Within MACE-MPA-0 (machine-learned potential), TiPtAu (I4mm) is found to have an isotropic shear modulus μ (Hill approximation) of 61.49 GPa, an E$_{Hill}$ of 165.3 GPa, a second-order elastic constant C$_{11}$ of 213.5 GPa, a second-order elastic constant C$_{12}$ of 176.1 GPa, a second-order elastic constant C$_{13}$ of 129.7 GPa and a second-order elastic constant C$_{33}$ of 300.5 GPa. Within r2SCAN+SOC, CsNdO$_{2}$ (R-3m) (remark: doubtful) is found to have a hole conductivity effective mass (directional harmonic mean) of 2.704 mₑ. Ga$_{2}$Al$_{5}$N$_{7}$ (R3m) was studied in PET-OMat-S+D3(BJ) (machine-learned potential), where its V/N equals 10.7 Å³ per atom. Within optB88-vdW, Y$_{2}$Ir$_{2}$In (Immm) is found to have a near-Fermi-level density of states (DOS, window half-width ≈ 0.2 eV) of 0.684 states/eV per atom. Within HSE06 hybrid DFT, TaV2N3 (R32) is found to have a computed bandgap of 0.00 eV. InAl$_{2}$N$_{3}$ (P-3m1) (P = 1.5 GPa) was studied in r2SCAN meta-GGA, where its volume change equals -0.616 %. Within mTASK, ilmenite-type MgSnO$_{3}$ (R-3) is found to have a computed bandgap of 4.79 eV. Experiment gives MgSnO3 (phase not stated) an optical gap of 3.38 eV (film, direct allowed, spray-deposited from 1:1 Mg:Sn solution, annealed at 500 C, Tauc plot). GaB$_{2}$NP$_{2}$ (P3m1) was studied in RPA@r2SCAN, where its formation enthalpy equals -0.53 eV per atom.